Simulation summary

| Formula | Space group | Functional | Result |
|---|---|---|---|
| DyGeSn | Cmcm | r2SCAN meta-GGA | unscreened plasma energy of free electrons 5.31 eV; least unscreened plasma energy over polarisations 3.38 eV; lowest plasmon 14.91 eV; plasmonic quality −ε1/ε2 at 633 nm 0.11; sunlight absorbed by an opaque piece 40 %; daylight through a 10 nm film 28 % |
| AgIn₃La₂Pd₂Y | Amm2 | r2SCAN meta-GGA | field gradient Vzz (Pd) 16.4 ×10²¹ V/m²; field gradient's asymmetry (Pd) 0.10; quadrupole coupling size (Pd) 261 MHz; highest NQR line (Pd) 78.2 MHz; field gradient Vzz (Ag) 2.32 ×10²¹ V/m²; field gradient's asymmetry (Ag) 0.32 |